First-principles data

r2SCAN+rVV10 with HSE06 band edges predicts that Hf replacing Zn in sphalerite zinc telluride has a (2+/+) CTL above the VBM of 0.98 eV, a (2+/+) CTL below the CBM of 1.34 eV, a (+/0) CTL above the VBM of 1.57 eV, a (+/0) CTL below the CBM of 0.75 eV, a (0/−) CTL above the VBM of 2.07 eV and a (0/−) CTL below the CBM of 0.25 eV.